Simulation summary

Calculations on the reaction O-[C3H9Si]* + HfCp(OMe)3 → O-Hf(C5H5)(OMe)2* + [C3H9Si]OMe (HfCp(OMe)3 = (cyclopentadienyl)trimethoxohafnium) at a full inhibitor layer of (dimethylamino)trimethylsilane (bound by SiMe3(NMe2) + H* → SiC3H9* + C2H7N; 2.8 per nm²), less one molecule per cell, on amorphous SiO$_{2}$ with 4.1 OH/nm² (1.45 nm² supercell) with rev-vdW-DF2//r²SCAN+rVV10 (remark: not checked against measurements; an unconfirmed saddle; one patch of a glass that a learned potential made; the slab has a lower form) yield a transition-state energy (relative to the separated reactants) of 1.29 eV and an activation barrier (from the adsorbed state) of 1.89 eV.
Calculations on the reaction Hf(NMe2)4 → C8H23HfN4* + H* (by C-H scission; Hf(NMe2)4 = tetrakis(dimethylamido)hafnium) at a full inhibitor layer of hexanethiol (bound by HexSH → C6H13S* + ½ H2; 5.7 per nm²), less one molecule per cell, on Ru(0001) (clean surface) (1.57 nm² supercell) with optB88-vdW//r²SCAN+rVV10 (remark: not checked against measurements; from a constrained structure, not a true saddle) yield a transition-state energy (relative to the separated reactants) of 3.42 eV, an activation barrier (from the adsorbed state) of 4.39 eV and a shift of the transition-state energy by the inhibitor (inhibited less uninhibited surface, each at its best site) of 6.15 eV.
With r²SCAN+rVV10, we obtain for the reaction [C5HF6O2]* + HfCp(NMe2)3 → NMe2* + [C5HF6O2]Hf(C5H5)(NMe2)2 (HfCp(NMe2)3 = (cyclopentadienyl)tris(dimethylamido)hafnium) at a full inhibitor layer of hexafluoroacetylacetone (enol) (bound by Hhfac + NH2* → C5HO2F6* + NH3; 1.7 per nm²), less one molecule per cell, on a-Si$_{3}$N$_{4}$ slab terminated by NH$_{2}$ (4.3 nm⁻²) and NH (4.3 nm⁻²) (1.16 nm² supercell) (remark: not checked against measurements; a higher saddle may lie on the way; from a constrained structure, not a true saddle; its edge-sharing tetrahedra may be unusually reactive; one patch of a glass that a learned potential made; other bonds change too; the slab has a lower form) a transition-state energy (relative to the separated reactants) of 1.11 eV and an activation barrier (from the adsorbed state) of 2.27 eV.